First-principles data

Task: estimate the r2SCAN meta-GGA result for tetragonal intermetallic CaHfAu4 [P4/mmm].
Answer: ΔHf -0.63 eV atom⁻¹

Q: What does r2SCAN meta-GGA give for monoclinic sodium bismuth indium oxide Na4BiInO6 [C2]?
A: The ΔHf is -1.67 eV atom⁻¹.

Task: estimate the r2SCAN+U+rVV10 result for BaMnBr6 [C2/c].
Answer: ΔHf -1.35 eV atom⁻¹

Task: estimate the r2SCAN meta-GGA result for monoclinic lithium cerium zirconium sulfide Li3Ce2ZrS6 [C2/m].
Answer: ΔHf -1.92 eV atom⁻¹

Task: estimate the r2SCAN meta-GGA result for HfV5Mo6 [Immm].
Answer: ΔHf -0.06 eV atom⁻¹

Q: What does r2SCAN meta-GGA give for hexagonal intermetallic Zr6RuAl2 [P-62m]?
A: The ΔHf is -0.40 eV atom⁻¹.

Task: estimate the r2SCAN+rVV10 result for rhombohedral europium cadmium iodide EuCd2I6 [R-3m].
Answer: ΔHf -1.07 eV atom⁻¹

Task: estimate the r2SCAN meta-GGA result for orthorhombic intermetallic ZnAl5 [Cmmm].
Answer: ΔHf 0.03 eV atom⁻¹

Task: estimate the r2SCAN meta-GGA result for hexagonal Ti4ZnN2S [P-6m2].
Answer: ΔHf -1.44 eV atom⁻¹

Task: estimate the r2SCAN+U+rVV10 result for orthorhombic CoHPO3·H2O [Pca2_1].
Answer: ΔHf -1.48 eV atom⁻¹

Q: What does r2SCAN meta-GGA give for tetragonal Ag2BaBS4 [I-42m]?
A: The ΔHf is -0.86 eV atom⁻¹.

Task: estimate the r2SCAN meta-GGA result for cubic intermetallic CrAl10 [Fd-3m].
Answer: ΔHf -0.02 eV atom⁻¹

Q: What does r2SCAN+rVV10 give for monoclinic C16H16N2 [Cc]?
A: The ΔHf is 0.00 eV atom⁻¹.

Q: What does r2SCAN meta-GGA give for hexagonal intermetallic Nb6CoSn2 [P-62m]?
A: The ΔHf is -0.12 eV atom⁻¹.

Q: What does r2SCAN meta-GGA give for hexagonal hafnium chromium arsenide Hf6CrAs2 [P-62m]?
A: The ΔHf is -0.55 eV atom⁻¹.

Task: estimate the r2SCAN meta-GGA result for orthorhombic intermetallic HfZr2Co [Pnma].
Answer: ΔHf -0.12 eV atom⁻¹